Simulation summary

magnesium tungsten molybdenum nitride (MgWMoN4) (space group P2/m) / DFT-r2SCAN / computed band gap 1.38 eV
Zn2NiTi3O9 (space group P-3) / DFT-HSE06 / computed band gap 4.28 eV